Formula & Space group & Theory & Result \\
\hline
monoclinic F$_8$O$_2$SrV$_2$ & C2/m & r²SCAN+rVV10 shifted to the HSE06 gap & photon energy hν at the 1 per micron onset of direct absorption 5.33 eV; calculated absorption onset energy minus bandgap 0.07 eV; photon energy hν at the 10 per micron onset of direct absorption 6.32 eV; direct absorption coefficient at 589 nm 0.00 per μm; photovoltaic efficiency limit of a 0.5 μm film from direct optical transitions 0.0 % \\
V8Pt & I4/mmm & r2SCAN & L* 80; a* (CIELAB colour) 3; colour coordinate b* 2; C* (CIELAB color) 4 \\
Tl2PbGe2S6 & C2/c & r²SCAN+rVV10 & Ge 4s orbital occupancy per atom 1.2; barycentre of the filled part of the Ge 4s band referenced to the valence band edge E$_v$ -10.02 eV; Ge 4p orbital occupancy per atom 2.2; S 3p orbital occupancy per atom 4.6; barycentre of the filled part of the S 3p band referenced to the valence band edge E$_v$ -2.31 eV \\
C7H6AgF3N2O2 & P-1 & r²SCAN + spin-orbit coupling & r2SCAN+SOC band gap 2.96 eV \\
hexagonal PtSbSr & P$\bar{6}$m2 & r²SCAN+rVV10 & N(E$_F$) including spin-orbit coupling 0.58 per eV per atom \\
Ag3CoCl2F6 & P-1 & HSE06 & calculated min. direct gap 1.24 eV \\
Zr7Bi2 & P-62m & r2SCAN & mean atomic volume 24 Å3/atom \\
triclinic FeGa$_3$La$_4$O$_{12}$ & P$\bar{1}$ & r²SCAN+U & La 5d orbital occupancy per atom 1.1; barycentre of the filled part of the La 5d band referenced to the valence band edge E$_v$ -2.81 eV; La 4f orbital occupancy per atom 0.2; barycentre of the filled part of the La 4f band referenced to the valence band edge E$_v$ -2.01 eV; Fe 3d orbital occupancy per atom 5.6; barycentre of the filled part of the Fe 3d band referenced to the valence band edge E$_v$ -5.58 eV \\
monoclinic Nb$_2$Te & C2/m & r2SCAN & intraband plasma frequency 2.13 eV; root-mean-square Fermi velocity 2.62 ×10⁵ m/s; electrical resistivity times electron MFP 31.4 ×10⁻¹⁶ Ω m²; minimum plasma energy ħω_p 1.88 eV; maximum plasma frequency 2.29 eV; ρλ along the most favorable axis 27.9 ×10⁻¹⁶ Ω m² \\
monoclinic N$_6$OP$_4$ & Pc & r2SCAN & mean atoms-in-molecules (AIM) basin volume for P 3.4 Å3; mean atoms-in-molecules (AIM) basin volume for O 15.2 Å3; mean atoms-in-molecules (AIM) basin volume for N 17.9 Å3 \\
trigonal Au$_4$In$_3$Sn$_3$ & P3m1 & r2SCAN & ε′(633 nm) -26; imaginary part of the dielectric function at 633 nm 26 \\
hexagonal Ru$_3$Si$_2$Th & P6/mmm & r2SCAN & N(E$_F$) including spin-orbit coupling 0.52 per eV per atom \\